Computed values

PBEsol predicts that a (110) film of Mg2ZrTi (about 8 Å thick, with Li for the outermost Mg) (remark: doubtful: the cells may be in different spin or electronic states, so their differences needn't come from the stated change) has a density of states within about 0.2 eV of the Fermi level of 1.202 states/eV per atom.
WC predicts that the (100) surface of Zr6PdIn (I4/mmm) (6.6 Å film) has a density of states within about 0.2 eV of the Fermi level of 1.607 states/eV per atom.
r2SCAN+rVV10 predicts that NiPd2Te6 (No. 162) (remark: doubtful) has a density of states within about 0.2 eV of the Fermi level of 0.402 states/eV per atom.
r2SCAN predicts that the (1 1 0) Ir2ZrCa surface (No. 123) (4.5-Å-thick slab) has a density of states within about 0.2 eV of the Fermi level of 0.532 states/eV per atom.
PBEsol gives a thin film exposing the (110) face of Al2CoFe (slab thickness of about 8 Å) a density of states within about 0.2 eV of the Fermi level of 1.058 states/eV per atom, a spin polarisation near the Fermi level of -47.58 % and a largest spin moment on one atom of 2.061 μB.
PBEsol+SOC gives the (1 0 0) Pt3Fe surface (No. 139) (3.9-Å-thick slab) a density of states within about 0.2 eV of the Fermi level of 1.222 states/eV per atom, a largest spin moment on one atom of 3.249 μB and a largest orbital moment on one atom, in size of 0.085 μB.
vdW-DF-cx gives a two-dimensional structure of V2NiSe6 (No. 12) (2 monolayers) a density of states within about 0.2 eV of the Fermi level of 0.315 states/eV per atom.
HISS predicts that the (11-20) Cu5NiRu2 surface (No. 156) (5.1-Å-thick slab) has a density of states within about 0.2 eV of the Fermi level of 0.347 states/eV per atom.
r2SCAN gives the (010) surface of SrRh2Bi2 (P21/m) (9.5 Å film) a density of states within about 0.2 eV of the Fermi level of 0.665 states/eV per atom.
PBEsol gives the (1 1 1) CmO2 surface (No. 225) (9.3-Å-thick slab) (remark: doubtful) a density of states within about 0.2 eV of the Fermi level of 0.642 states/eV per atom and a spin polarisation near the Fermi level of 100 %.
r2SCAN predicts that the (1 1 0) AgY2Mg surface (No. 123) (10.4-Å-thick slab) has a density of states within about 0.2 eV of the Fermi level of 0.992 states/eV per atom.
r2SCAN gives the (1 0 0) RhYPO surface (No. 129) (3.9-Å-thick slab) (remark: doubtful) a density of states within about 0.2 eV of the Fermi level of 0.837 states/eV per atom.
r2SCAN gives Ba4Au3 (P-1) a density of states within about 0.2 eV of the Fermi level of 0.659 states/eV per atom.
r2SCAN predicts that AlLaGe2 (No. 63) has a density of states within about 0.2 eV of the Fermi level of 0.344 states/eV per atom.
PBEsol predicts that the (1 1 0) AuW surface (No. 221) (18.1-Å-thick slab) has a density of states within about 0.2 eV of the Fermi level of 1.036 states/eV per atom.
rVV10 predicts that a sheet of Pd5SnTe2 (I4/mmm) (2 layers) has a density of states within about 0.2 eV of the Fermi level of 0.442 states/eV per atom.
PBEsol gives the (1 0 0) Ag5Pt6 surface (No. 12) (14.7-Å-thick slab) a density of states within about 0.2 eV of the Fermi level of 0.820 states/eV per atom.
HSE12s predicts that PdPtZr6 (No. 139) has a density of states within about 0.2 eV of the Fermi level of 0.683 states/eV per atom.
rev-vdW-DF2 gives the (1 0 0) Al2Mo2Ti surface (No. 127) (13.5-Å-thick slab) a density of states within about 0.2 eV of the Fermi level of 0.665 states/eV per atom.
MS-PBEl predicts that the (1 1 0) Au3TiMg2 surface (No. 123) (8.9-Å-thick slab) has a density of states within about 0.2 eV of the Fermi level of 0.556 states/eV per atom and a largest spin moment on one atom of 1.152 μB.
LDA gives the (11-20) surface of Mo2Ru3Ni (P-6m2) (5.4 Å film) a density of states within about 0.2 eV of the Fermi level of 1.434 states/eV per atom and a largest spin moment on one atom of 0.002 μB.
r2SCAN predicts that the (0 1 0) Sn4CuNiCa2 surface (No. 38) (4.4-Å-thick slab) has a density of states within about 0.2 eV of the Fermi level of 0.506 states/eV per atom.
v2-sregTM predicts that a (10-10) film of Sr5Mg (about 12 Å thick ({11-20} on the underlying hexagonal axes)) (remark: doubtful) has a density of states within about 0.2 eV of the Fermi level of 1.057 states/eV per atom.
LDA gives ZnRhZrMg (No. 216) a density of states within about 0.2 eV of the Fermi level of 0.711 states/eV per atom and a mean Fermi velocity of 4.156 10⁵ m/s.